Computed values

Task: estimate the PBEsol on r²SCAN+rVV10 geometries result for Ga/F co-doped BaZrO₃ perovskite (1 Ga replacing Zr and 1 F replacing O per 8 f.u.) (stress-free P4 cell, most stable ordering found, pseudocubic frame with a ≤ b ≤ c) (remark: not checked against measurements).
Answer: average barium Born charge along a 2.72 e, average Born effective charge of Ba along the b axis 2.72 e, mean Born effective charge Z*_cc of Ba 2.81 e, average zirconium Born charge along a 6.02 e, average Born effective charge of Zr along the b axis 6.02 e and mean Born effective charge Z*_cc of Zr 5.82 e

Q: What does PBEsol on r²SCAN+rVV10 geometries give for La/Al co-doped BaTiO₃ perovskite (1 La replacing Ba and 1 Al replacing Ti per 8 f.u.) (single SQS, zero stress, space group R3m, pseudocubic axes a ≤ b ≤ c) (remark: not checked against measurements)?
A: The average barium Born charge along a is 2.81 e, the average Born effective charge of Ba along the b axis is 2.81 e, the mean Born effective charge Z*_cc of Ba is 2.81 e, the average lanthanum Born charge along a is 4.27 e, the average Born effective charge of La along the b axis is 4.27 e and the mean Born effective charge Z*_cc of La is 4.27 e.